First-principles data

At the PBEsol level, a neutral cadmium vacancy (VCd) (site 7 of 8) in Cd8Se5Te3 (No. 8) (32-atom supercell, referenced to the pure elements) (remark: doubtful) shows a formation energy of 2.8 eV.